Calculations on Mn5Si3-type Si<sub>3</sub>Zr<sub>5</sub> (space group P6<sub>3</sub>/mcm) with DFT (r2SCAN) yield an avg. Im ε<sub>inter</sub> for λ from 800 to 2500 nm of 30.
Calculations on CaBe2Ge2-type NdNi2As2 with DFT (r2SCAN) yield an avg. Im ε<sub>inter</sub> for λ from 800 to 2500 nm of 34.